[perturbation theory (r2SCAN)] CuBSeS [Cc], temperature: 300, bands: hse06, carriers: holes, doping: 19: high-frequency dielectric constant used as input to AMSET = 8.4
[perturbation theory (r2SCAN)] Be₂ZnS₃ [Imm2], temperature: 300, bands: hse06, carriers: holes, doping: 19: high-frequency dielectric constant used as input to AMSET = 5.1
[perturbation theory (r2SCAN)] kesterite ZnCu₂SiS₄, temperature: 300, bands: hse06, carriers: holes, doping: 19: high-frequency dielectric constant used as input to AMSET = 6.8
[perturbation theory (r2SCAN)] NbS2Cl2 [C2/m], temperature: 300, bands: hse06, carriers: electrons, doping: 19: high-frequency dielectric constant used as input to AMSET = 5.1
[perturbation theory (r2SCAN)] γ-PdCl₂, temperature: 300, bands: hse06, carriers: holes, doping: 19: high-frequency dielectric constant used as input to AMSET = 6.0
[perturbation theory (r2SCAN)] NbKS₂ [P6₃/mmc], temperature: 300, bands: hse06, carriers: holes, doping: 19: high-frequency dielectric constant used as input to AMSET = 10.2
[perturbation theory (r2SCAN)] Lu₄C₃ [I-43d], temperature: 600, bands: hse06, carriers: electrons, doping: 19: high-frequency dielectric constant used as input to AMSET = 13.9
[DFT-r2SCAN] Ga2Al4O9 [P-3c1], temperature: 300, carriers: holes, doping: 19: high-frequency dielectric constant used as input to AMSET = 3.4, static dielectric constant εs (AMSET input) = 11.3, effective POP energy = 90 meV, P-wave modulus M as provided to AMSET = 437 GPa
[perturbation theory (r2SCAN)] NaLiS [P4/nmm], temperature: 300, bands: hse06, carriers: holes, doping: 19: high-frequency dielectric constant used as input to AMSET = 3.6
[perturbation theory (PBEsol)] HoLiS₂ [R-3m], temperature: 300, carriers: holes, doping: 19: high-frequency dielectric constant used as input to AMSET = 6.2
[perturbation theory (r2SCAN)] PtRb₂Se₂ [Immm], temperature: 300, bands: hse06, carriers: holes, doping: 19: high-frequency dielectric constant used as input to AMSET = 5.4
[perturbation theory (r2SCAN)] AgLuTe₂ [P3m1], temperature: 300, bands: hse06, carriers: electrons, doping: 19: high-frequency dielectric constant used as input to AMSET = 8.7